First-principles data

Task: estimate the HSE06 result for a C dangling bond with three Si neighbors and an added H atom near the 4H-SiC(11-20)/SiO2 interface (d = 0.9 Å into 4H-SiC from interface 2) (remark: one site in one model; a lower structure may be missing; this method missed its lab check).
Answer: binding energy (positive if bound) relative to interstitial H 6.8 Å into the 4H-SiC (Fermi level at the VBM of 4H-SiC) 2.64 eV, binding energy (positive if bound) relative to interstitial H 6.8 Å into the 4H-SiC (Fermi level at mid-gap of 4H-SiC) 4.21 eV and binding energy (positive if bound) relative to interstitial H 6.8 Å into the 4H-SiC (Fermi level at the CBM of 4H-SiC) 1.95 eV